Simulation summary

In3Sb2Te3 (R-3m); r²SCAN+rVV10, from the optical spectrum; plasma frequency of the conduction electrons: 5.35 eV
Rb2PtI4 (P4/mmm); r²SCAN, of the electrons alone, at long wavelengths; double refraction: 0.251; RI: 1.820
zinc-blende MgSe (F-43m); r²SCAN+rVV10; effective mass of the large electron polaron: 0.241 mₑ; hole large-polaron effective mass: 1.988 mₑ; dimensionless Fröhlich parameter α (electrons): 0.70; large electron polaron binding energy: 30.1 meV; dimensionless Fröhlich parameter α (holes): 1.82; large-polaron binding energy Ep (holes): 79.8 meV
Th3Si2 (P4/mbm); r²SCAN; total magnetic moment per atom: 0.00 μ_B/atom
Cd2TeI2 (I-4m2); r²SCAN+rVV10; electron band mass: 0.21 mₑ
HfCuSiAs (P4/nmm); r²SCAN; ρph(300 K) along the best-conducting direction (r2SCAN): 12.17 μΩ-cm; resistivity anisotropy ρ_max/ρ_min (r2SCAN): 4.2; phonon-limited resistivity at 77 K from the Ziman formula (r2SCAN): 1.74 μΩ-cm; temperature coefficient of the phonon-limited resistivity at 300 K in r2SCAN: 0.40 % per K; Drude relaxation time at 300 K (r2SCAN): 23.7 fs; ħω_p (r²SCAN): 3.55 eV
Lu2Zr3O9 (P-1); r²SCAN; mean atomic volume: 12.1 Å3/atom
Hg4B4O8·H2O (C2); HSE06; calculated Eg: 4.31 eV